DFT results

## Na4SSe [P4/mmm], (001) in-plane biaxial strain of +2%
DFT-PBEsol results
volume per atom: 25.0 Å3/atom

## Ca5O6Zn [P-6m2]
PBE+rVV10L results
hole conductivity effective mass (directional harmonic mean): 3.614 m_e

## AgCl2Cu [R3m], under 1.5 GPa pressure
DFT-PBEsol results
remark: without LO-TO splitting
highest Γ-point phonon frequency: 283 1/cm

## Mo4S5Te3 [Pm]
PBE+D3(BJ) results
ΔH_f: -0.68 eV per atom

## NiPt3Si4 [Pm]
DFT-PBEsol results
volume per atom: 14.1 Å3/atom

## Cd2ZnS2Se [P3m1]
DFT (LDA) results
remark: doubtful: it includes the strain energy of another functional's geometry
ΔH_f: -0.60 eV per atom

## HfS8TiZr2 [Pmm2]
DFT-PBEsol results
remark: doubtful
density of states N(E) averaged over approximately E_F ± 0.4 eV: 0.369 states/eV per atom
spin polarization around the Fermi energy: 20.84 %

## MnFeAlAs [P21], +2% uniaxial strain along [100]
DFT-PBE results
density of states N(E) averaged over approximately E_F ± 0.2 eV: 0.606 states/eV per atom
spin polarization around the Fermi energy: -60.45 %
largest single-site spin moment (m_max): 1.982 μ_B

## rock-salt hafnium nitride [Fm-3m]
DFT-r2SCAN results
remark: doubtful: the pseudopotential, basis or grid may have caused an error
ΔH_f: -1.99 eV per atom
lab value: formation enthalpy = -88.2 kcal/mol (B1, 298 K)

## cubic barium titanate [Pm-3m], -2.4% equibiaxial strain in (001), other strain components zero
rigid-ion Morse (force field) results
strain-induced change in total energy: 17.97 meV per atom
mean in-plane normal stress in the tension-positive convention: -9.993 GPa

## Al2GaIn2Sb5 [Cm], (001) in-plane biaxial strain of -3%
PET-MAD-S 1.6 (machine-learned potential) results
volume per atom: 30.4 Å3/atom

## ZrTi4N5 [C2/m], -3% uniaxial strain along [010]
DFT-PBEsol results
volume per atom: 9.7 Å3/atom

## HfSe8Sn2Zr [C2], (010) in-plane biaxial strain of -3%
DFT-PBEsol results
lattice parameter a: 7.910 Å
b lattice parameter: 11.22 Å
cell parameter along the c axis: 7.912 Å
crystal density: 5.386 g cm⁻³
mean nearest-neighbour (NN) spacing: 2.529 Å
shortest Sn–neighbor distance in the first coordination shell: 2.552 Å

## Ir3In [Pm-3m]
rev-vdW-DF2 results
Voigt-Reuss-Hill Poisson ratio ν_VRH: 0.346
longitudinal sound velocity v_l (polycrystalline): 4.539 km/s
shear sound speed (polycrystalline): 2.204 km/s
Θ_D (elastic): 294.6 K

## LaO6Y3 [R-3], R3 atomic arrangement with 12% mixed pairs
DFT-r2SCAN results
remark: doubtful: it includes the strain energy of another functional's geometry
relative energy taking the R3 atomic ordering with 50% unlike-species pairs as zero: 8.266 meV per atom

## IrRh2Co3 [Cm]
DFT (LDA) results
density of states N(E) averaged over approximately E_F ± 0.2 eV: 1.409 states/eV per atom
spin polarization around the Fermi energy: 11.01 %
largest single-site spin moment (m_max): 1.527 μ_B

## La2Li2Si2Sn [Cmc21]
PET-OMat-S (machine-learned potential) results
volume per atom: 22.9 Å3/atom

## magnesium pyrophosphate (Mg2P2O7) [C2/m], cell parameters taken from Mg2As2O7
DFT (LDA) results
remark: doubtful
hole conductivity effective mass (directional harmonic mean): 2.497 m_e

## tantalum pentoxide (Ta2O5) [Pmmn]
DFT-PBE results
minimum optical phonon frequency ω_min at the Γ point (imaginary modes negative): 24.54 1/cm
average high-frequency dielectric constant: 5.250
mean long-wavelength refractive index: 2.291
lab value: Ta2O5 (phase not stated): electronic permittivity = 4.84 (refractive index squared), refractive index = 2.24 (single crystal, at 514.5 nm)

## cesium manganese iodide (CsMnI3) [P63/mmc], (0001) in-plane biaxial strain of +1%
DFT-r2SCAN results
net spin moment: 0.00 μB per atom

## cubic lead hafnate [Pm-3m], Pmmm initial structure
DFT-PBEsol results
ΔH_f: -2.63 eV per atom

## GeSSe [P3m1]
DFT (LDA) results
density of states N(E) averaged over approximately E_F ± 0.2 eV: 0.228 states/eV per atom
G_VRH: 21.80 GPa
aggregate Young's modulus Y (VRH): 56.24 GPa
C11: 123.4 GPa
C12: 55.13 GPa
C13: 24.79 GPa

## CGe4Si3 [P3m1]
DFT-PBEsol results
remark: doubtful: it includes the strain energy of another functional's geometry
ΔH_f: 0.34 eV per atom

## B3NP2 [P3m1]
DFT-PBE results
calculated energy band gap: 0.54 eV